Calculated properties

At the HSE06 on r²SCAN geometries level, an H on metal at interstitial H (charge -1) in amorphous phase of In-Ga-Zn-O with 2:3:1 cation stoichiometry (remark: such values missed their lab check, which had only other elements; a learned potential made the glass; some sites aren't minima in HSE06; some sites include a lasting rearrangement of the glass; most sites probably have a lower form) shows an unsigned quadrupolar coupling C_Q of the ²H nucleus, average of 32 sites of 0.063 MHz, a min. absolute ²H QCC (C_Q, 32 sites) of 0.029 MHz, a max abs(C_Q) for ²H over 32 sites of 0.097 MHz, a ²H C_Q magnitude std. dev. (1σ, 32 sites) of 0.018 MHz, a mean ²H abs(C_Q), 3 sites bonded to 1 Ga of 0.080 MHz and a magnitude of the ²H quadrupole coupling constant C_Q (e²qQ/h), mean of 5 sites bonded to 1 Ga and 1 Zn of 0.077 MHz. At the DFT-r2SCAN level, a Ga atom (bonded to 6 O; to 5 O without the defect; 2.45 Å from the defect) at interstitial H (charge +1; as a hydroxyl; nearest metals Zn at 2.3 Å, Ga at 2.5 Å, Zn at 2.5 Å, In at 2.7 Å and Ga at 2.9 Å) in amorphous In-Ga-Zn oxide (In:Ga:Zn = 2:1:2) (remark: such values missed their lab check; a learned potential made the glass) shows a ⁷¹Ga C_Q of -12.1 MHz and a quadrupolar asymmetry of 0.71. At the r²SCAN molecular dynamics level, the recoil ejection of RuO from the surface of initially bare Ru(10-10), then modified (added O: 13.1 per nm²) (kick along the outward normal to the group RuO as a whole with ligands that it shared with its neighbours, which has 8 Ru-Ru, 2 Ru-O and 2 O-Ru bonds to the surface and whose Ru lies 1.59 Å below the highest atom, 0.92 nm² cell at 0 K, one trajectory after a recoil of 10.74 eV) shows a potential energy change at 13.91 fs of 1.67 eV, a potential energy change at 27.79 fs of 2.80 eV, a potential energy change at 42.79 fs of 3.81 eV, a potential energy change at 59.58 fs of 4.35 eV, a potential energy change at 80.44 fs of 6.09 eV and a potential energy change at 107.44 fs of 7.87 eV. According to rev-vdW-DF2, parallel-stacked 6-layer WSe2 with an AbA BcB AbA BcB AbA BcB sequence (sites lettered from the bottom, anions in capitals) (remark: not checked against measurements; sensitive to the choice of valence shells) has a per-interface interlayer cohesive energy of 22.49 meV/Å². At the DFT-r2SCAN level, an O atom (bonded to 1 In, 1 Ga and 1 Zn; 3.48 Å from the defect) at interstitial H (charge -1; as a hydroxyl; nearest metals Zn at 2.4 Å, Zn at 2.5 Å, Ga at 2.5 Å, In at 2.8 Å and Ga at 3.0 Å) in amorphous phase of In-Ga-Zn-O with 2:1:3 cation stoichiometry (remark: not checked against measurements; a learned potential made the glass; metals trap two of the electrons, and in HSE06 such forms are almost never as stable as charge +1; includes a lasting rearrangement of the glass; without the cell's charged background, about 0.2 eV higher per unit of positive charge; with the core hole its sign may differ) shows an initial-state oxygen 1s core-electron binding energy minus its mean value in the film without defects of -0.02 eV and an initial-state ΔBE(O 1s) vs. the same atom without the defect of -0.22 eV. At the harmonic transition-state theory on r²SCAN+rVV10//rev-vdW-DF2 level, CH3CH(CH3)N(ads) → CH3C(CH3)N(ads) + H(ads) on Al-terminated NiAl(100) (remark: the same calculation in rev-vdW-DF2 missed its lab check on barriers) shows a log10(k_f/s⁻¹) at 200 °C of 12.5, a log10(k_f/s⁻¹) at 300 °C of 12.5, a log10(k_f/s⁻¹) at 400 °C of 12.5 and a log10 of the reverse rate coefficient in s⁻¹ per surface site at 300 °C, for unit coverages of the reacting species of 6.2. According to transition-state theory with Eckart tunneling on ωB97M-V//ωB97X-D3(BJ), the gas-phase reaction AlCl3 + PH3 → Al(PH2)Cl2 + HCl (remark: this method missed its lab check on rates) has a log10 of the per-collision reaction probability at 100 °C in the high-pressure limit of -17.5, a log10 of the per-collision reaction probability at 200 °C in the high-pressure limit of -14.6, a log10 of the per-collision reaction probability at 300 °C in the high-pressure limit of -12.7 and a log10 of the per-collision reaction probability at 400 °C in the high-pressure limit of -11.3. At the r²SCAN+rVV10 level, one Kr atom on free-standing graphene with a 16-atom hole (four rings, fused as in pyrene) whose 10 rim atoms are replaced by O (remark: r2SCAN+rVV10 missed its lab check on the few such cases measured) shows a physical adsorption energy (negative = energetically favorable) of -0.111 eV. According to r²SCAN+rVV10, the band of the rock of CH3 bonded to C (mixed with the C-C stretch of CH3 bonded to C; the highest in wavenumber of 3 such; one mode per cell) at the reacting site before the step O-H* + O-SiH2(NHtBu)* → (O)2SiH2* + tBuNH2 (earlier: SiH2(NHtBu)2 binds at O-H and loses NHtBu as tBuNH2) on amorphous InGaZnO4 with 6.9 OH per nm² (1.2 nm² cell) (remark: not checked against measurements; one small patch, and a learned potential made the glass) has an out-of-plane IR intensity per cell of 0.2 km/mol. According to DFT-HSE06, the Ga_Si–As_Si pair in α-quartz silicon dioxide (space group P3221) (charge +1, spin 1/2, about C1 symmetry, nucleus: Si with 4 O at 1.60 to 1.63 Å, 3.85 Å from the atom with the most spin) (remark: HSE06, which gave the structure, may spread the hole too far; the isotropic part lacks core polarization) has a smallest-magnitude principal value of the ²⁹Si hyperfine tensor of 1.95 MHz, a ²⁹Si principal hyperfine coupling constant (intermediate in magnitude) of 3.16 MHz and a ²⁹Si HF tensor principal value A_ii (largest in magnitude) of 3.23 MHz. According to ωB97M-V/SMD//B3LYP-D4, the aqueous cleavage of the Al-As bond of Al(OH)2(H2O)-AsH2 (a cluster model of AlAs) by HF (3 further explicit waters, etchant at 1 mol/L, a path on which the metal first binds the new group) (remark: this method missed its lab check; the change with temperature is unreliable; the metal has fewer neighbors than in many solids, so may react far more easily than its film; the metal may hold too few waters; ωB97M-V's barriers on metals are below measured ones) has a maximum Gibbs energy rise from the reactants or any minimum to a later transition state at 80 °C of 53.7 kJ/mol and a decadic logarithm of the Eyring–Polanyi rate per bond in s⁻¹ at 80 °C with etchant at 1 mol dm⁻³ of 4.9. According to collision-limit rate theory on CCSD(T)//ωB97X-D3(BJ), the gas-phase protolysis ZnCl2 + (CH3)2NNH2 → Zn(CH3N(CH3)NH)Cl + HCl (remark: the same calculation in ωB97M-V missed its lab check on rates; no saddle was found, and the real rate may be far lower) has an upper-bound log₁₀[k_∞(100 °C)/(cm³ molec⁻¹ s⁻¹)] of -23.3, an upper-bound log₁₀[k_∞(200 °C)/(cm³ molec⁻¹ s⁻¹)] of -20.3, an upper-bound log₁₀[k_∞(300 °C)/(cm³ molec⁻¹ s⁻¹)] of -18.4 and an upper-bound log₁₀[k_∞(400 °C)/(cm³ molec⁻¹ s⁻¹)] of -17.1.